DFT results

Q: What does optB88-vdW give for SrGeP₂O₈ (space group C2/m) (+0.5% uniaxial deformation along [010])?
A: The calculated bandgap energy is 4.50 eV.

Task: estimate the PET-OMAD-S+D3(BJ) (machine-learned potential) result for In₃GaSe₄ (space group R3m) (biaxially strained by +3% in the (0001) plane).
Answer: elastic strain energy 12.45 meV/atom and mean in-plane stress σ_∥ (positive = tensile) 2.385 GPa

Task: estimate the PET-MAD-S 1.6 (machine-learned potential) result for CdHgSe2 (space group Cm).
Answer: formation enthalpy -0.51 eV/atom

Task: estimate the r²SCAN result for Ta₃Ir₅ (space group Amm2).
Answer: lattice constant a 4.536 angstrom, lattice parameter b 5.607 angstrom, cell parameter along the c axis 9.676 angstrom, mass per unit volume 20.30 g/cm3, average nearest-neighbor distance 2.715 angstrom and distance from iridium to the closest atom in its first coordination shell 2.702 angstrom